Computed values

DFT-r2SCAN gives nitrogen substituting for oxygen in amorphous InGaZnO<sub>4</sub> (on O site, pre-defect bond distances to Ga/In/In = 1.82/2.10/2.11 Å) (remark: a learned potential made the glass; not checked against measurements, and a related check on crystals missed; a single hole may be bound too weakly; one site in one model) a transition level below conduction band (+1/0) of 1.23 eV and a transition level above valence band (+1/0) of 0.02 eV.
DFT-r2SCAN predicts that interstitial O in non-crystalline In-Ga oxide of metal ratio In:Ga = 1:2 (at a site where it relaxes in charge state 0 to a peroxide ion, with O–Ga bonds of 1.90 and 2.05 Å on one O and 1.97 and 2.01 Å on the other) (remark: a learned potential made the glass; not checked against measurements, and a related check on crystals missed; the RPA puts such levels lower in energy; one site in one model; includes a lasting rearrangement of the glass) has a transition level below conduction band (0/-2) of 1.13 eV.